Computed values

- m-Hf$_{0.5}$Zr$_{0.5}$O$_{2}$ (110) slab in vacuum (P21/c, 8 cation layers), alternating Hf/Zr layers, coverage of 4 H$_{2}$O per 38 Å² surface cell on each side: r2SCAN+rVV10 (remark: not checked against measurements) surface stress f along the 5.27 Å cell axis (f > 0 for tension) 0.34 N/m, transverse surface stress (90° to the 5.27 Å cell axis, tensile > 0) 0.20 N/m, magnitude of the surface stress f$_{xy}$ (x along the 5.27 Å cell edge) 0.51 N/m